We ran HSE06 ΔSCF on r²SCAN geometries on an O atom (of a hydroxyl; neighbours In at 2.12 Å (which has 5 O), In at 2.19 Å (6 O); H at 0.988 Å; 0.99 Å from the defect) at interstitial H (charge +1; as a hydroxyl; nearest metals In at 2.5 Å, In at 2.6 Å, In at 2.7 Å, In at 2.8 Å and In at 3.0 Å) in amorphous-phase In2O3 (remark: a learned potential made the glass; without the cell's charged background, about 0.2 eV higher per unit of positive charge) and found that its O 1s XPS binding energy shift vs. the mean over O atoms in the defect-free film is 1.36 eV. We ran PBEsol ΔSCF on HSE06 geometries on an O atom (bonded to 3 Hf at 1.96 to 2.07 Å; 1.5 Å from the defect's centre; 2.2 Å into the amorphous HfO2 from the SiO2/HfO2 interface nearest the channel's upper face) at an O vacancy (charge +2; 1.6 Å into the amorphous HfO2 from the SiO2/HfO2 interface nearest the channel's upper face) in a stack of HfO2/SiO2/Si(001) (remark: atoms' shifts narrowly missed their lab check; one small model of the interface; includes a wider rearrangement of the stack; atoms move off their sites; the defect has rebonded away from its first site; a final state kept from drawing electrons into an empty level; without the defect, a final state kept from drawing electrons into an empty level; not converged with the cell's size) and found that its ΔBE (O 1s, same atom, with defect minus without) is 0.35 eV and its O 1s binding-energy shift excluding final-state screening, vs. the same atom with no defect is 0.16 eV. When an O atom (neighbours Ga at 1.84 Å (which has 4 O), Zn at 2.02 Å (4 O), In at 2.11 Å (5 O); 3.22 Å from the defect) at an O vacancy (charge +2; the missing O was bonded to 4 Zn; nearest metals Zn at 2.3 Å, Zn at 2.4 Å, Zn at 2.4 Å, Zn at 3.3 Å and Zn at 3.4 Å) in amorphous-phase InGaZnO4 is calculated with r²SCAN ΔSCF (remark: not checked against measurements; a learned potential made the glass; without the cell's charged background, about 0.2 eV higher per unit of positive charge), the O 1s XPS binding energy shift vs. the mean over O atoms in the defect-free film is -0.10 eV. When a K_i-B_Si pair in alpha-quartz silicon dioxide (charge 0, atom: O with 1 B at 1.50 Å, 1 Si at 1.60 Å and 1 K at 2.47 Å, 1.5 Å from the defect) is calculated with r²SCAN ΔSCF (remark: such values missed their lab check), the O 1s core-level shift relative to the perfect crystal is -1.09 eV, the initial-state term of ΔEB(O 1s) (defective minus perfect crystal) is -0.95 eV and the screening contribution to the O 1s binding-energy shift with respect to the pristine crystal is -0.14 eV.